{"compound": "rhombohedral Rb2GeTeO6", "space_group": "R3, No. 146", "method": "r2SCAN shifted to the HSE06 gap", "refractive index perpendicular to the c axis at 589 nm": 1.79, "refractive index nc at 589 nm": 1.76}
{"compound": "RbAg3HfS4", "space_group": "P-43m", "method": "r2SCAN+rVV10", "slope of Eg versus pressure [meV/GPa]": 28.9, "theoretical band-gap deformation potential dE_g/d ln V [eV]": -1.06, "theoretical direct-gap volume deformation potential aV [eV]": -0.22, "inverse volume compressibility [GPa]": 36.6}
{"compound": "Sc2Ir5GeSi2", "space_group": "P4/mbm", "method": "r²SCAN", "main component Vzz of the EFG tensor at Sc [×10²¹ V/m²]": 3.13, "asymmetry parameter of the electric field gradient at Sc": 0.14, "magnitude of the Sc quadrupole coupling constant [MHz]": 16.6, "highest-frequency Sc NQR line [MHz]": 3.56, "main component Vzz of the EFG tensor at Ge [×10²¹ V/m²]": -0.64, "asymmetry parameter of the electric field gradient at Ge": 0.00}
{"compound": "rhombohedral Ga4Pd3Ir", "space_group": "R3, No. 146", "method": "r²SCAN", "R at λ = 450 nm [%]": 49, "R at λ = 550 nm [%]": 50, "R at λ = 633 nm [%]": 48, "R at λ = 650 nm [%]": 49}
{"compound": "monoclinic GaLaSrS4", "space_group": "P21/m, No. 11", "method": "r2SCAN+rVV10", "E above hull [meV atom⁻¹]": 44, "cohesive energy [eV atom⁻¹]": 4.99, "ρ [g/cm3]": 4.14}
{"compound": "tetragonal Al4CuIr3Y2", "space_group": "P-4m2, No. 115", "method": "r²SCAN", "unscreened intraband plasma energy [eV]": 4.42, "minimum unscreened plasma energy over polarizations [eV]": 3.21, "energy of the lowest-lying plasmon [eV]": 16.27, "−ε′/ε″ (633 nm)": 0.37, "solar absorptance of an opaque sample [%]": 37, "visible transmittance T_vis at a film thickness of 10 nm [%]": 30}
{"compound": "monoclinic CoNa2Cl6", "space_group": "P21/c, No. 14", "method": "r2SCAN+U", "Co local moment [μ_B]": 1.51}
{"compound": "cubic Sn2Sr6ON", "space_group": "Fm-3m, No. 225", "method": "r2SCAN+rVV10", "unscreened intraband plasma energy [eV]": 2.42, "energy of the lowest-lying plasmon [eV]": 8.04, "solar absorptance of an opaque sample [%]": 71, "visible transmittance T_vis at a film thickness of 10 nm [%]": 58, "absorptive part ε2 of the interband dielectric function averaged from 800 to 2500 nm": 3.1}
{"compound": "monoclinic ZrTe3", "space_group": "P21/m, No. 11", "method": "r2SCAN+rVV10", "Drude plasma frequency [eV]": 3.33, "RMS Fermi velocity [×10⁵ m/s]": 6.33, "λ × ρ0 [×10⁻¹⁶ Ω m²]": 32.8, "lowest free-carrier plasma energy [eV]": 0.73, "largest intraband plasma frequency [eV]": 5.23, "ρ × λ (best axis) [×10⁻¹⁶ Ω m²]": 15.2}
{"compound": "trigonal Ir2SrO6", "space_group": "P-31m, No. 162", "method": "r²SCAN", "main component Vzz of the EFG tensor at Sr [×10²¹ V/m²]": -4.29, "asymmetry parameter of the electric field gradient at Sr": 0.05, "magnitude of the Sr quadrupole coupling constant [MHz]": 31.6, "highest-frequency Sr NQR line [MHz]": 5.27, "main component Vzz of the EFG tensor at O [×10²¹ V/m²]": 6.62, "asymmetry parameter of the electric field gradient at O": 0.73}
{"compound": "La2Mg3Pt2Al", "space_group": "Cm", "method": "r²SCAN", "formation energy from the elements [eV atom⁻¹]": -0.81}
{"compound": "orthorhombic Zn5Y2Ge", "space_group": "Cmcm, No. 63", "method": "r²SCAN", "electronic density of states at the Fermi level N(EF) [per eV per atom]": 0.34}